Relaxed structures from a DFT study of these cases:
- the reaction La(PEt3)* + PEt3(g) → La(PEt3)2* at a top La atom (originally bonded to 8 Cl) on LaCl3(10-10)
- the reaction La(PEt3)2* + 3 Cl* → La vacancy + LaCl3(PEt3)2(g) at a top La atom (originally bonded to 8 Cl) on LaCl3(10-10)
- the reaction La* + 3 Cl* → La vacancy + LaCl3(g) at a top La atom (originally bonded to 8 Cl) on LaCl3(10-10)
- the reaction La* + 3 Cl* + 2 PEt3(g) → La vacancy + LaCl3(PEt3)2(g) at a top La atom (originally bonded to 8 Cl) on LaCl3(10-10)
- the etch reaction LaCl3(s) + 2 PEt3(g) → LaCl3(PEt3)2(g) of bulk LaCl3 (P63/m)
- a top La atom (originally bonded to 8 Cl) carrying 1 PEt3 on LaCl3(10-10)
- a top La atom (originally bonded to 8 Cl) carrying 2 PEt3 on LaCl3(10-10)

They can include metastable forms and reference structures, such as a clean host or a free molecule. Learned potentials proposed many of the starting structures, and made any amorphous part.

A slab (C12Cl72H30La24P2), relaxed in r2SCAN+rVV10 with the first 24 atoms held:
140
Lattice="14.9225 0 0 7.4612 13.1115 0 0 0 32.5" pbc="T T F"
Cl 4.605 1.092 6.001
Cl 12.065 1.092 6
Cl 4.604 5.463 6
Cl 12.065 5.463 6
Cl 12.065 9.834 6
Cl 19.526 9.833 6.001
Cl 1.692 1.092 7.381
Cl 9.152 1.092 7.381
Cl 9.153 5.463 7.381
Cl 16.614 5.463 7.381
Cl 9.153 9.833 7.381
Cl 16.614 9.833 7.381
La 3.735 3.277 7.649
La 11.196 3.277 7.649
La 11.196 7.648 7.649
La 18.657 7.647 7.649
La 11.196 12.018 7.649
La 18.657 12.018 7.649
Cl 6.613 3.278 7.957
Cl 14.074 3.277 7.956
Cl 6.613 7.648 7.957
Cl 14.074 7.648 7.956
Cl 14.074 12.018 7.957
Cl 21.535 12.018 7.956
Cl 4.502 1.092 9.487
Cl 11.951 1.091 9.472
Cl 4.501 5.458 9.484
Cl 11.954 5.47 9.482
Cl 11.962 9.838 9.484
Cl 19.416 9.826 9.483
La 7.434 1.093 9.78
La 14.883 1.09 9.768
La 7.435 5.455 9.773
La 14.884 5.461 9.762
La 7.423 9.835 9.765
La 14.896 9.841 9.771
Cl 1.93 3.278 9.97
Cl 9.402 3.274 9.976
Cl 9.394 7.647 9.979
Cl 16.855 7.648 9.977
Cl 9.392 12.016 9.97
Cl 16.863 12.023 9.975
Cl 13.71 3.271 11.35
Cl 6.304 3.271 11.392
Cl 6.281 7.627 11.377
Cl 13.742 7.668 11.371
Cl 13.766 12.026 11.393
Cl 21.175 12.022 11.354
Cl 1.142 1.088 12.463
Cl 8.65 1.095 12.52
Cl 8.649 5.438 12.505
Cl 16.034 5.442 12.465
Cl 8.571 9.853 12.473
Cl 16.108 9.854 12.498
Cl 12.907 5.472 13.824
Cl 20.372 9.832 13.835
Cl 5.519 1.091 13.878
Cl 12.957 1.084 13.907
Cl 5.506 5.447 13.868
Cl 12.964 9.847 13.864
La 14.834 3.236 14.057
La 7.5 3.267 14.12
La 14.905 7.64 14.064
La 7.45 7.653 14.07
La 14.967 12.027 14.112
La 7.368 12.057 14.078
Cl 2.889 3.261 14.35
Cl 17.834 7.599 14.327
Cl 10.372 7.697 14.334
Cl 10.346 12.032 14.354
Cl 10.337 3.153 14.673
Cl 17.811 12.139 14.651
Cl 0.796 1.088 15.916
Cl 15.694 5.434 15.886
Cl 8.267 5.494 15.926
Cl 15.723 9.795 15.908
Cl 8.23 9.856 15.894
La 3.667 1.093 16.144
Cl 8.19 1.093 16.08
La 18.618 9.779 16.146
La 3.657 5.444 16.153
La 11.162 5.52 16.155
La 11.114 9.854 16.156
Cl 5.688 3.289 16.43
Cl 13.121 3.288 16.416
Cl 13.144 12.002 16.417
Cl 5.719 7.628 16.452
Cl 13.183 7.668 16.453
Cl 20.593 12.017 16.496
La 10.984 1.107 16.992
Cl 17.727 7.577 17.838
Cl 10.275 7.722 17.846
Cl 2.844 3.261 17.871
Cl 10.291 12.049 17.878
Cl 17.826 11.602 18.112
H 14.964 2.327 18.165
Cl 10.475 3.709 18.183
H 6.726 0.55 18.51
H 7.711 3.54 18.512
H 15.138 11.341 18.586
H 7.366 12.681 18.671
H 13.411 4.221 19.104
H 15.147 4.533 19.089
C 14.665 2.438 19.207
H 20.256 11.313 19.321
C 7.157 0.167 19.439
H 6.343 2.828 19.365
H 13.562 11.408 19.371
C 14.596 11.755 19.434
P 13.302 1.226 19.491
C 7.289 3.355 19.499
C 14.367 3.9 19.518
P 8.815 0.985 19.619
C 21.794 12.813 19.637
H 15.515 2.095 19.807
H 7.065 4.325 19.949
C 21.05 11.544 20.029
H 6.817 10.698 20.053
H 6.533 0.547 20.255
H 15.028 11.339 20.346
C 8.252 2.572 20.384
H 7.663 13.034 20.362
H 9.131 3.18 20.599
H 14.349 4.082 20.593
H 17.1 12.136 20.683
C 9.527 0.048 21.046
H 11.026 2.538 20.976
H 20.597 11.625 21.02
H 10.543 0.415 21.193
C 12.919 1.528 21.277
H 7.775 2.336 21.34
H 12.347 3.632 21.307
C 11.936 2.657 21.561
H 12.536 0.585 21.676
H 13.877 1.705 21.779
H 15.175 12.897 22.23
C 8.758 0.073 22.362
H 11.659 2.673 22.618
H 8.776 1.062 22.822
H 16.664 12.485 23.072

A slab (C12Cl72H30La24P2), relaxed in r2SCAN+rVV10 with the first 24 atoms held:
140
Lattice="14.9225 0 0 7.4612 13.1115 0 0 0 32.5" pbc="T T F"
Cl 4.605 1.092 6.001
Cl 12.065 1.092 6
Cl 4.604 5.463 6
Cl 12.065 5.463 6
Cl 12.065 9.834 6
Cl 19.526 9.833 6.001
Cl 1.692 1.092 7.381
Cl 9.152 1.092 7.381
Cl 9.153 5.463 7.381
Cl 16.614 5.463 7.381
Cl 9.153 9.833 7.381
Cl 16.614 9.833 7.381
La 3.735 3.277 7.649
La 11.196 3.277 7.649
La 11.196 7.648 7.649
La 18.657 7.647 7.649
La 11.196 12.018 7.649
La 18.657 12.018 7.649
Cl 6.613 3.278 7.957
Cl 14.074 3.277 7.956
Cl 6.613 7.648 7.957
Cl 14.074 7.648 7.956
Cl 14.074 12.018 7.957
Cl 21.535 12.018 7.956
Cl 4.502 1.091 9.487
Cl 11.95 1.093 9.472
Cl 4.501 5.459 9.483
Cl 11.953 5.471 9.48
Cl 11.962 9.836 9.483
Cl 19.414 9.825 9.48
La 7.434 1.091 9.78
La 14.883 1.094 9.768
La 7.434 5.456 9.773
La 14.885 5.463 9.765
La 7.423 9.834 9.763
La 14.895 9.839 9.774
Cl 1.933 3.282 9.97
Cl 9.399 3.273 9.978
Cl 9.393 7.648 9.98
Cl 16.855 7.649 9.982
Cl 9.393 12.015 9.97
Cl 16.861 12.02 9.978
Cl 13.713 3.283 11.342
Cl 21.171 12.017 11.342
Cl 6.3 3.271 11.39
Cl 6.274 7.632 11.375
Cl 13.738 7.664 11.379
Cl 13.761 12.02 11.39
Cl 1.147 1.094 12.455
Cl 8.644 1.087 12.526
Cl 8.64 5.441 12.504
Cl 16.019 5.445 12.48
Cl 8.557 9.851 12.476
Cl 16.102 9.855 12.512
Cl 12.955 1.103 13.835
Cl 12.889 5.454 13.849
Cl 20.347 9.844 13.844
Cl 5.508 1.085 13.861
Cl 5.489 5.46 13.857
Cl 12.954 9.835 13.867
La 14.813 3.227 14.069
La 7.489 3.27 14.108
La 14.892 7.635 14.079
La 7.429 7.66 14.072
La 14.946 12.022 14.115
La 7.35 12.073 14.061
Cl 2.873 3.269 14.342
Cl 17.817 7.605 14.343
Cl 10.352 7.688 14.345
Cl 10.334 12.018 14.343
Cl 10.316 3.139 14.694
Cl 17.771 12.158 14.715
Cl 0.792 1.092 15.897
Cl 15.672 5.423 15.906
Cl 8.246 5.496 15.92
Cl 15.717 9.797 15.932
Cl 8.2 9.871 15.899
La 3.657 1.084 16.12
Cl 8.143 1.096 16.102
La 3.639 5.442 16.147
La 11.139 5.502 16.171
La 11.086 9.846 16.157
La 18.61 9.787 16.171
Cl 5.664 3.296 16.388
Cl 13.125 11.987 16.408
Cl 20.557 12.106 16.442
Cl 13.09 3.226 16.478
Cl 5.704 7.63 16.454
Cl 13.16 7.663 16.46
La 10.902 1.092 17.08
Cl 17.721 7.574 17.847
Cl 2.859 3.225 17.866
Cl 10.251 7.712 17.851
Cl 10.285 12.053 17.871
Cl 10.381 3.712 18.193
Cl 17.942 11.557 18.239
H 14.807 1.62 18.354
H 6.661 0.451 18.502
H 7.586 3.504 18.458
H 15.187 11.304 18.524
H 21.086 11.223 18.847
H 15.49 3.819 19.114
H 13.735 3.879 19.061
H 7.627 12.15 19.14
H 6.209 2.74 19.251
H 13.626 11.258 19.339
C 7.108 0.076 19.425
C 14.566 1.889 19.384
C 7.128 3.299 19.425
C 14.637 11.667 19.39
P 8.718 0.969 19.624
C 14.584 3.407 19.555
C 6.787 11.652 19.627
P 12.941 1.117 19.806
H 6.851 4.257 19.869
H 15.33 1.426 20.02
H 6.462 0.409 20.245
H 7.193 10.832 20.222
C 8.081 2.547 20.344
H 15.114 11.258 20.283
C 20.916 12.596 20.518
H 8.937 3.18 20.581
H 14.567 3.69 20.608
H 17.174 12.234 20.752
H 12.254 4.001 20.879
H 19.999 12.11 20.868
H 10.802 3.04 21.034
C 9.441 0.122 21.097
H 10.383 0.63 21.305
H 7.582 2.305 21.286
C 12.607 1.927 21.45
H 21.501 12.849 21.409
C 11.788 3.208 21.46
H 13.592 2.087 21.901
H 12.121 1.167 22.068
H 15.064 12.741 22.163
C 8.592 0.045 22.361
H 11.659 3.569 22.482
H 8.457 1.025 22.82
H 16.535 12.513 23.1

A slab (C12Cl72H30La24P2), relaxed in r2SCAN+rVV10 with the first 24 atoms held:
140
Lattice="14.9225 0 0 7.4612 13.1115 0 0 0 32.5" pbc="T T F"
Cl 4.605 1.092 6.001
Cl 12.065 1.092 6
Cl 4.604 5.463 6
Cl 12.065 5.463 6
Cl 12.065 9.834 6
Cl 19.526 9.833 6.001
Cl 1.692 1.092 7.381
Cl 9.152 1.092 7.381
Cl 9.153 5.463 7.381
Cl 16.614 5.463 7.381
Cl 9.153 9.833 7.381
Cl 16.614 9.833 7.381
La 3.735 3.277 7.649
La 11.196 3.277 7.649
La 11.196 7.648 7.649
La 18.657 7.647 7.649
La 11.196 12.018 7.649
La 18.657 12.018 7.649
Cl 6.613 3.278 7.957
Cl 14.074 3.277 7.956
Cl 6.613 7.648 7.957
Cl 14.074 7.648 7.956
Cl 14.074 12.018 7.957
Cl 21.535 12.018 7.956
Cl 4.502 1.093 9.486
Cl 11.95 1.09 9.472
Cl 4.5 5.458 9.484
Cl 11.953 5.47 9.482
Cl 11.962 9.837 9.484
Cl 19.415 9.827 9.483
La 7.434 1.095 9.78
La 14.884 1.087 9.769
La 7.434 5.456 9.776
La 14.885 5.46 9.76
La 7.423 9.836 9.769
La 14.896 9.841 9.769
Cl 1.93 3.276 9.969
Cl 9.401 3.276 9.976
Cl 9.392 7.648 9.983
Cl 16.856 7.647 9.975
Cl 9.395 12.014 9.97
Cl 16.862 12.025 9.976
Cl 13.707 3.268 11.344
Cl 6.301 3.274 11.392
Cl 6.276 7.631 11.383
Cl 13.743 7.666 11.367
Cl 13.764 12.028 11.391
Cl 21.18 12.02 11.356
Cl 1.148 1.085 12.463
Cl 8.647 1.1 12.521
Cl 8.641 5.437 12.51
Cl 16.038 5.44 12.461
Cl 8.564 9.86 12.481
Cl 16.111 9.851 12.491
Cl 12.903 5.47 13.811
Cl 5.518 1.099 13.882
Cl 12.963 1.071 13.888
Cl 5.503 5.445 13.88
Cl 12.961 9.844 13.854
Cl 20.371 9.852 13.851
La 14.834 3.229 14.046
La 7.489 3.27 14.126
La 14.904 7.637 14.057
La 7.445 7.658 14.074
La 14.97 12.023 14.103
La 7.363 12.067 14.102
Cl 17.836 7.598 14.332
Cl 10.366 7.702 14.326
Cl 2.898 3.265 14.356
Cl 10.342 12.036 14.356
Cl 17.812 12.141 14.646
Cl 10.318 3.145 14.678
Cl 0.803 1.099 15.915
Cl 15.689 5.429 15.877
Cl 8.264 5.502 15.925
Cl 15.716 9.788 15.894
Cl 8.222 9.861 15.902
Cl 8.176 1.086 16.076
La 11.157 5.523 16.14
La 18.613 9.784 16.148
La 3.672 1.097 16.152
La 3.657 5.442 16.165
La 11.11 9.855 16.151
Cl 13.09 3.264 16.378
Cl 13.179 7.664 16.445
Cl 13.139 11.998 16.398
Cl 5.703 3.291 16.476
Cl 5.714 7.631 16.457
Cl 20.583 12.054 16.58
La 10.934 1.116 17.02
Cl 17.72 7.579 17.84
Cl 10.276 7.722 17.839
Cl 2.833 3.26 17.876
Cl 10.291 12.052 17.879
Cl 17.739 11.591 18.071
H 14.837 2.239 18.151
Cl 10.471 3.733 18.184
H 6.687 0.692 18.481
H 7.794 3.581 18.681
H 15.189 4.532 18.736
H 14.975 11.398 18.674
H 13.444 4.361 18.905
C 14.575 2.512 19.171
H 22.082 12.832 19.21
C 14.405 4.024 19.298
H 13.334 11.619 19.279
C 7.069 0.288 19.422
C 14.379 11.883 19.447
P 8.799 0.944 19.615
P 13.108 1.491 19.658
H 6.457 2.992 19.665
C 7.459 3.421 19.705
H 19.927 11.597 19.675
H 15.407 2.179 19.802
C 21.478 13.055 20.096
H 6.469 0.732 20.223
H 7.382 4.399 20.182
H 14.475 4.351 20.335
H 14.67 11.466 20.412
C 8.425 2.529 20.486
C 20.641 11.836 20.462
H 16.788 11.929 20.518
H 9.37 3.053 20.643
H 6.364 10.967 20.603
H 14.722 0.193 20.897
C 16.901 12.93 20.936
H 12.507 3.348 21.031
H 17.977 13.082 21.007
C 12.826 2.335 21.288
H 20.081 11.982 21.387
H 8.006 2.297 21.47
H 13.828 2.428 21.725
H 10.838 1.809 21.971
H 15.155 12.923 22.24
C 11.868 1.754 22.314
C 16.241 13.007 22.307
H 12.092 0.715 22.559
H 9.006 0.829 22.823
H 16.594 12.19 22.941
H 11.932 2.329 23.241

A molecule (C12Cl3H30LaP2), relaxed in r2SCAN+rVV10:
48
C12Cl3H30LaP2
La -0.225 0.012 0.229
Cl 1.656 -0.278 -1.636
Cl -1.074 -2.107 1.554
Cl -1.208 2.41 0.732
P 2.362 0.539 1.894
C 2.155 1.312 3.555
C 0.827 0.949 4.217
C 3.549 1.649 1.041
C 2.897 2.925 0.519
C 3.395 -0.948 2.207
C 2.737 -1.971 3.128
H 3.008 1.033 4.182
H 2.211 2.393 3.405
H 0.701 -0.13 4.314
H -0.011 1.33 3.63
H 0.758 1.385 5.215
H 4.373 1.872 1.727
H 3.959 1.07 0.209
H 3.643 3.579 0.064
H 2.403 3.488 1.313
H 2.147 2.697 -0.239
H 4.357 -0.618 2.615
H 3.595 -1.386 1.225
H 3.357 -2.866 3.208
H 1.756 -2.274 2.756
H 2.605 -1.573 4.135
P -1.957 -0.607 -2.296
C -3.726 -1.049 -2.025
C -4.315 -0.399 -0.774
C -1.304 -2.008 -3.285
C -1.008 -3.243 -2.44
C -2.011 0.743 -3.542
C -2.74 1.993 -3.062
H -4.296 -0.785 -2.922
H -3.767 -2.137 -1.932
H -4.223 0.688 -0.797
H -3.803 -0.756 0.122
H -5.373 -0.644 -0.67
H -2.016 -2.232 -4.086
H -0.385 -1.644 -3.754
H -0.671 -4.067 -3.069
H -1.887 -3.583 -1.89
H -0.223 -3.037 -1.711
H -2.471 0.348 -4.455
H -0.968 0.973 -3.78
H -2.673 2.785 -3.809
H -2.316 2.373 -2.13
H -3.799 1.794 -2.89

A molecule (C12Cl3H30LaP2), relaxed in r2SCAN+rVV10:
48
C12Cl3H30LaP2
La -0.183 -1.28 0.066
Cl -0.883 0.056 2.251
Cl 0.999 -0.04 -1.971
Cl -0.544 -3.882 -0.101
P 2.677 -1.087 1.3
C 2.777 -1.035 3.135
C 4.149 -0.758 3.738
C 3.865 -2.403 0.813
C 3.746 -2.76 -0.668
C 3.513 0.451 0.745
C 2.76 1.709 1.163
H 2.044 -0.292 3.458
H 2.387 -1.998 3.479
H 4.524 0.223 3.447
H 4.095 -0.777 4.828
H 4.885 -1.503 3.432
H 4.882 -2.082 1.057
H 3.644 -3.277 1.432
H 4.488 -3.511 -0.944
H 3.895 -1.89 -1.308
H 2.76 -3.171 -0.894
H 4.541 0.459 1.121
H 3.561 0.391 -0.345
H 2.689 1.798 2.248
H 3.263 2.6 0.785
H 1.743 1.709 0.766
P -2.65 0.166 -1.202
C -3.257 -0.615 -2.754
C -4.44 0.019 -3.478
C -4.116 0.367 -0.097
C -5.049 1.548 -0.347
C -2.196 1.868 -1.712
C -1.544 2.657 -0.579
H -3.478 -1.657 -2.505
H -2.377 -0.646 -3.405
H -4.62 -0.495 -4.425
H -5.353 -0.053 -2.888
H -4.262 1.071 -3.704
H -4.661 -0.582 -0.155
H -3.714 0.418 0.918
H -5.47 1.545 -1.351
H -5.879 1.524 0.363
H -4.532 2.498 -0.207
H -3.077 2.388 -2.096
H -1.492 1.752 -2.541
H -0.601 2.198 -0.281
H -2.178 2.702 0.308
H -1.333 3.679 -0.896
